Computed values

compound & case & method & remark & energy of removal at the most favourable site found, using surface ligands where any are needed [eV] \\
\hline
OH-bearing a-InGaZnO$_{4}$ + 1.7 HF(ads)/nm² in a rearranged geometry & removal of one surface atom as ZnF2(g), surface area of 1.16 nm² per cell & rev-vdW-DF2//r2SCAN+rVV10 & not checked against measurements; a rebuilt layer, which a real surface needn't reach; an upper bound; one patch of a glass that a learned potential made & 3.63 \\
hydroxylated m-HfO$_{2}$(001) (7.6 bridging OH nm⁻²) after exchange of 5.7 OH nm⁻² for F & removal of one surface atom as HfF4(g), surface area of 1.05 nm² per cell & rev-vdW-DF2//r2SCAN+rVV10 & not checked against measurements; an upper bound & 5.30 \\